## C10H12N2O4S (space group P-1)
r2SCAN+rVV10 results
energy separation ΔE to the next valence band: 0.11 eV

## Bi2ZnO4 (space group P42/mbc)
DFT-r2SCAN results
energy separation ΔE to the next valence band: 0.00 eV

## C$_{20}$H$_{22}$Ag$_{2}$F$_{12}$O$_{4}$S$_{4}$ (space group P$\bar{1}$, no. 2)
r2SCAN+rVV10 results
energy separation ΔE to the next valence band: 0.00 eV

## CsRbSnI$_{4}$ (space group I4mm, no. 107)
r2SCAN+rVV10 results
energy separation ΔE to the next valence band: 1.61 eV

## Na$_{2}$Tl$_{3}$AgCl$_{6}$ (space group C2/m, no. 12)
r2SCAN+rVV10 results
energy separation ΔE to the next valence band: 0.03 eV

## Rb$_{2}$CaMgBr$_{6}$ (space group Fm$\bar{3}$m, no. 225)
r2SCAN+rVV10 results
energy separation ΔE to the next valence band: 0.00 eV

## Ba$_{4}$PSe$_{2}$Cl (space group P2/m, no. 10)
r2SCAN+rVV10 results
energy separation ΔE to the next valence band: 0.10 eV

## Ba3SrSi2O8 (space group P-3m1)
DFT-r2SCAN results
energy separation ΔE to the next valence band: 0.00 eV

## Tl$_{4}$ErY$_{3}$S$_{8}$ (space group R$\bar{3}$m, no. 166)
r2SCAN+rVV10 results
energy separation ΔE to the next valence band: 0.83 eV

## TlAgCd$_{2}$Cl$_{8}$ (space group P2/m, no. 10)
r2SCAN+rVV10 results
energy separation ΔE to the next valence band: 0.01 eV

## C$_{4}$H$_{5}$ON$_{2}$I (space group P$\bar{1}$, no. 2)
r2SCAN+rVV10 results
energy separation ΔE to the next valence band: 0.21 eV

## C$_{5}$H$_{9}$NO$_{2}$ (space group P2$_{1}$2$_{1}$2$_{1}$, no. 19)
r2SCAN+rVV10 results
energy separation ΔE to the next valence band: 0.00 eV

## La$_{6}$TeO$_{12}$ (space group R$\bar{3}$, no. 148)
DFT-r2SCAN results
energy separation ΔE to the next valence band: 0.00 eV

## KTl$_{3}$Br$_{6}$ (space group P2$_{1}$/c, no. 14)
r2SCAN+rVV10 results
energy separation ΔE to the next valence band: 0.00 eV

## AgAl5Se8 (space group P-42m)
r2SCAN+rVV10 results
energy separation ΔE to the next valence band: 0.00 eV

## ordered CaTe$_{0.75}$Se$_{0.25}$ (space group Cmmm, no. 65)
r2SCAN+rVV10 results
energy separation ΔE to the next valence band: 0.00 eV

## RbKAgCl$_{3}$ (space group P2$_{1}$/m, no. 11)
r2SCAN+rVV10 results
energy separation ΔE to the next valence band: 0.03 eV

## K$_{2}$Zn(SeO$_{3}$)$_{2}$ (space group R$\bar{3}$m, no. 166)
DFT-r2SCAN results
energy separation ΔE to the next valence band: 0.06 eV

## Cs6SF4 (space group Cmcm)
r2SCAN+rVV10 results
energy separation ΔE to the next valence band: 0.00 eV

## Cs$_{2}$Rb$_{3}$AgCl$_{6}$ (space group C2/m, no. 12)
r2SCAN+rVV10 results
energy separation ΔE to the next valence band: 0.63 eV

## S$_{4}$I$_{2}$O$_{15}$ (space group P1, no. 1)
r2SCAN+rVV10 results
energy separation ΔE to the next valence band: 0.26 eV

## Na$_{5}$AgO$_{4}$ (space group C2/m, no. 12)
DFT-r2SCAN results
energy separation ΔE to the next valence band: 0.00 eV

## ordered AlSeI$_{0.5}$Cl$_{0.5}$ (space group Cm, no. 8)
r2SCAN+rVV10 results
energy separation ΔE to the next valence band: 0.70 eV

## FrCuCl$_{4}$ (space group C2/c, no. 15)
r2SCAN+rVV10 results
energy separation ΔE to the next valence band: 0.00 eV